Simulation summary

D03 Fe3Co in Fm-3m was studied in DFT-PBE, where its volume equals 12 Å3/atom.
An oxygen dopant on a nitrogen site (O_{N}) in rhombohedral TiVCN in No. 160 (25% O substitution) was studied in DFT-PBEsol, where its density of states N(E) averaged over approximately EF ± 0.4 eV equals 0.364 states/eV per atom.
Within DFT-PBE, the (100) surface of Ge4S3Se5 in C2 (10.2 Å film) is found to have an electron affinity of 4.3 eV.
Within DFT-PBEsol, alpha-quartz silicon dioxide (0001) in No. 154 (5.5 Å slab) is found to have an E_vac − E_VBM of 8.3 eV. Experimentally, SiO2 (amorphous) has an ionisation energy of 9.4 eV.